Simulation summary

r2SCAN predicts that V5Ga2Si (space group I4/mcm, No. 140) has a density of states within about 0.4 eV of the Fermi level of 0.555 states/eV per atom.
vdW-DF-C09 predicts that a (0 0 1)-oriented surface of LaIrAl2 (space group Cmcm, No. 63) (film thickness 7.3 Å) has a work function of 3.58 eV.
PBEsol predicts that a (1 0 1)-oriented surface of PrCo2B2 (space group I4/mmm, No. 139) (film thickness 13.2 Å) has a net moment of 0.42 μB per atom.
LDA predicts that the (10-10) surface of Zn3Se2Te (space group P63mc) (10.6 Å film) has an ionization potential of 5.32 eV.
WC predicts that a (10-10)-oriented surface of RhPd2In6 (space group P-3m1, No. 164) (film thickness 7.8 Å) has a work function of 4.00 eV.
PBEsol gives In3GaTeSeS2 (space group Pm) (remark: doubtful) a mean electron mass of 0.33 electron masses.
PBEsol predicts that ordered WAl0.5In0.5O4 (space group P-3m1, No. 164) has a volume of 16.9 Å³ per atom.
HSE06 predicts that a (0 1 0)-oriented surface of NbRuP (space group Pnma, No. 62) (film thickness 5.6 Å) (remark: doubtful: it includes the strain energy of another functional's geometry) has a surface energy of 2.84 J/m².
r2SCAN predicts that Sb_As⁰ in ordered In0.5Ga0.5As0.5Sb0.5 (space group Pmn21, No. 31) (32 atoms/cell) has a mean outward shift of the defect site's first shell of neighbours of 0.135 Å and a largest shift of a host atom of 0.146 Å.
PBEsol gives Ag_Mn in MnFe2Si (space group Fm-3m, No. 225) (1 out of 8) a density of states within about 0.4 eV of the Fermi level of 0.838 states/eV per atom, a spin polarisation near the Fermi level of 60.06 %, a net spin moment of the cell of 18.37 μB and a largest spin moment on one atom of 2.490 μB.
HSE06 predicts that ScBi2S4Cl (space group C2/m) has a shortest distance between two atoms of 2.573 Å.
PBEsol gives the (001) surface of YNiO3 (space group Pnma) (7.7 Å film) an ionization potential of 5.45 eV.